Simulation summary

According to r²SCAN+rVV10, triclinic C10H12ClNO2 (No. 2) has a modulus of rigidity of 5.6 GPa, a Young's modulus of 14.5 GPa, a Poisson's ratio (μ) of 0.30, a volumetric mass density of 1.46 g/cm³, a bulk modulus of 11.0 GPa and an A^U of 3.4.